{"formula": "Zr", "sg": "P6_3/mmc", "case": "Mn_{i} migration", "xc": "r²SCAN", "remark": "this method missed its lab check", "energy of the highest saddle above the substitutional guest [eV]": 1.80}